{"compound": "β-gallium sesquioxide", "system": "pair made of Ga-site Mg and O-site C, charge +2, spin 1/2, on the O site with 3 Ga at a mean 1.91 Å and the Ga site with 6 O at a mean 2.00 Å, about C1 symmetry, nucleus: Ga with 4 O at 1.79 to 1.94 Å, 2.67 Å from the atom with the most spin", "method": "HSE06 hybrid DFT", "remark": "the isotropic part lacks core polarization", "smallest-magnitude principal value of the ⁶⁹Ga hyperfine tensor [MHz]": 72.5, "gallium-69 hyperfine parameter along the principal axis of second-strongest coupling [MHz]": 72.9, "largest-magnitude principal value of the ⁶⁹Ga hyperfine tensor [MHz]": 86.7}
{"compound": "wurtzite GaN", "space_group": "P63mc", "system": "K on Ga's site, charge -1, spin 1/2, about Cs symmetry, nucleus: Ga with 4 N at 1.93 to 1.96 Å, 1.96 Å from the atom with the most spin", "method": "HSE06 hybrid DFT", "remark": "the isotropic part lacks core polarization", "smallest-magnitude principal value of the ⁶⁹Ga hyperfine tensor [MHz]": -73.3, "gallium-69 hyperfine parameter along the principal axis of second-strongest coupling [MHz]": -78.1, "largest-magnitude principal value of the ⁶⁹Ga hyperfine tensor [MHz]": -83.4}